{"formula": "AgAu6Sr2Zn", "sg": "C2/m, no. 12", "case": "neutral point defect Zn_i, supercell of 30 atoms", "xc": "DFT-r2SCAN", "density of electronic states g(E) within roughly 0.4 eV on either side of the Fermi level [states/eV per atom]": 0.326}
{"formula": "RhPt2Cu8", "sg": "C2/m", "xc": "DFT-HSE06", "density of electronic states g(E) within roughly 0.4 eV on either side of the Fermi level [states/eV per atom]": 0.265}
{"formula": "AsGaS2Y4", "sg": "P2/m, no. 10", "case": "neutral point defect Ga_S (site 1 of 2), vs. pure elements, 32 atoms/cell", "xc": "DFT-PBEsol", "ΔE_f [eV]": 3.76}
{"formula": "H2PdZr2", "sg": "I4/mmm, no. 139", "case": "(100) facet, 9.5 Å thin film", "xc": "DFT (LDA)", "E_vac − E_F [eV]": 4.10}
{"formula": "AgGe2As3", "sg": "Cc", "xc": "DFT-PBEsol", "remark": "without LO-TO splitting", "maximum zone-center phonon frequency (no LO-TO splitting) [1/cm]": 269}
{"formula": "Mn2ZnO6", "sg": "P-31m", "xc": "DFT-r2SCAN", "S-wave velocity of the polycrystalline material [km/s]": 3.430, "θ_D from elastic constants [K]": 538.5}
{"formula": "PdS4Sn", "sg": "C2/m, no. 12", "case": "neutral point defect Sn_Pd, vs. pure elements, 36 atoms/cell", "xc": "r2SCAN+D3(BJ)", "ΔE_f [eV]": -0.75}
{"formula": "Mg5MnPt6", "sg": "Immm", "case": "(001) surface, 12.4 Å film", "xc": "DFT-r2SCAN", "maximum site-projected spin moment [μ_B]": 4.147}
{"formula": "S6SnTaTi", "sg": "Cm, no. 8", "xc": "rVV10", "formation energy per atom [eV per atom]": -1.01}
{"formula": "GdPtP", "sg": "P-6m2", "case": "(11-20) surface, 4.1 Å film", "xc": "DFT-HSE06", "remark": "doubtful: it includes the strain energy of another functional's geometry", "surface energy [J m-2]": 1.51}
{"formula": "AlNV2", "sg": "P6_3/mmc, no. 194", "case": "(11-20) facet, 4.3 Å thin film", "xc": "PBEsol+DMFT", "computed E_g [eV]": 0.00}
{"formula": "CoPd", "sg": "P-6m2, no. 187", "observed": "CoPd (phase not stated): ordered moment = 2 μB (for Co, neutron diffraction)", "xc": "DFT-HSE06", "maximum site-projected spin moment [μ_B]": 2.359}
{"formula": "CrV5", "sg": "Cmmm, no. 65", "case": "(100) facet, 4.1 Å thin film", "xc": "DFT-r2SCAN", "surface energy [J m-2]": 2.74}
{"formula": "Br6Fr2KY", "sg": "Fm-3m, no. 225", "xc": "DFT-PBEsol", "remark": "without LO-TO splitting", "maximum zone-center phonon frequency (no LO-TO splitting) [1/cm]": 202}
{"formula": "Ba9Ga4", "sg": "I4/m, no. 87", "case": "(101) facet, 10.4 Å thin film", "xc": "optB88-vdW", "density of electronic states g(E) within roughly 0.2 eV on either side of the Fermi level [states/eV per atom]": 1.003}
{"formula": "AgBaF5", "sg": "P-1, no. 2", "case": "neutral point defect Vac_F (site 2 of 5), supercell of 28 atoms", "xc": "rMS-RPBEl", "total magnetic moment per cell [μ_B]": 0.999, "maximum site-projected spin moment [μ_B]": 0.532}
{"formula": "Sr3RhIn3Sn2", "sg": "P-62m", "case": "(10-10) surface, 6.7 Å film", "xc": "DFT-r2SCAN", "average nearest-neighbor distance ⟨d_NN⟩ [Å]": 3.029, "extent of the slab's atomic coordinates along the surface normal [Å]": 5.356, "shortest interatomic distance [Å]": 2.955}
{"formula": "C40 Si2Ta", "sg": "P6_422, no. 181", "case": "point defect Li_Si, 5.56% Li-doped", "xc": "DFT-r2SCAN", "cell parameter a [Å]": 4.778, "cell length c [Å]": 6.588, "doped-site bond distance d_avg, averaged over the 14 nearest neighbours [Å]": 2.830, "ΔV_atom/V_atom [%]": 0.413}
{"formula": "As3GeRh6Sr", "sg": "P-6m2, no. 187", "case": "neutral point defect Vac_Rh (12-fold site), vs. pure elements, 33 atoms/cell", "xc": "DFT-PBEsol", "ΔE_f [eV]": 1.18}
{"formula": "Nb2Si6Ti", "sg": "C222, no. 21", "case": "point defect As_Si (next to 4 Nb, 9 Si and 1 Ti), 1 of 24 replaced", "xc": "DFT-HSE06", "density of electronic states g(E) within roughly 0.4 eV on either side of the Fermi level [states/eV per atom]": 0.238}
{"formula": "double perovskite AlO6Sr2Ta", "sg": "Fm-3m, no. 225", "case": "point defect Mn_Ta, 1 of 4 replaced", "xc": "BLYP", "remark": "doubtful: the moment doesn't fit the electron count, so bands are partly filled on this k-mesh", "total magnetic moment per cell [μ_B]": 2.701, "maximum site-projected spin moment [μ_B]": 2.385}
{"formula": "TaMoN", "sg": "P4/nmm", "case": "La substituting for Ta, 1 in 8", "xc": "HISS", "density of electronic states g(E) within roughly 0.4 eV on either side of the Fermi level [states/eV per atom]": 0.189}
{"formula": "In3Pd2", "sg": "P-3m1, no. 164", "case": "point defect Pb_In (6-fold site), 5.56% Pb-doped", "xc": "DFT-r2SCAN", "doped-site bond distance d_avg, averaged over the 6 nearest neighbours [Å]": 2.816, "ΔV_atom/V_atom [%]": 1.001}
{"formula": "BiInSb2Te6", "case": "point defect As_Te (next to 1 In and 2 Sb) in a sheet, 1 of 12 replaced", "xc": "DFT (LDA)", "remark": "doubtful", "E_vac − E_F [eV]": 5.36}
{"formula": "Hf4BN3", "sg": "Pm-3m", "case": "neutral N vacancy, 32-atom cell", "xc": "LDA+SOC", "density of electronic states g(E) within roughly 0.4 eV on either side of the Fermi level [states/eV per atom]": 0.277}
{"formula": "CuHf2InO6", "sg": "R3, no. 146", "case": "neutral point defect Vac_Cu, vs. pure elements, 70 atoms/cell", "xc": "PET-OMat-S+D3(BJ) (machine-learned potential)", "ΔE_f [eV]": -0.65}
{"formula": "Al3In2N8Sc3", "sg": "R3m, no. 160", "case": "point defect Cd_In (site 2 of 2), 25% Cd-doped", "xc": "rMS-RPBEl", "computed HOMO-LUMO gap [eV]": 0.000}
{"formula": "Hf3InN", "sg": "Cmcm, no. 63", "case": "point defect Pb_In, 1 of 6 replaced", "xc": "HSE12s", "density of electronic states g(E) within roughly 0.4 eV on either side of the Fermi level [states/eV per atom]": 0.388}
{"formula": "F2MnS2Sr2", "sg": "P-4m2, no. 115", "case": "point defect Cr_Mn, 1 of 4 replaced", "xc": "DFT-HSE06", "remark": "doubtful", "computed largest spacing between adjacent energy levels near the Fermi level [eV]": 2.028}
{"formula": "CdCu3Ti8", "sg": "C2/m, no. 12", "xc": "DFT-PBEsol", "density of electronic states g(E) within roughly 0.4 eV on either side of the Fermi level [states/eV per atom]": 0.903}
{"formula": "AlAuBr3Cl", "case": "point defect S_Br (site 2 of 3) in a sheet, 1 of 18 replaced", "xc": "TASK", "remark": "doubtful", "valence band maximum below the vacuum level [eV]": 7.03}
{"formula": "Mg3O6Ru", "sg": "R-3, no. 148", "case": "point defect Fe_Ru (site 2 of 2), 1 of 4 replaced", "xc": "DFT-r2SCAN", "substitution energy E_sub [eV]": 0.07}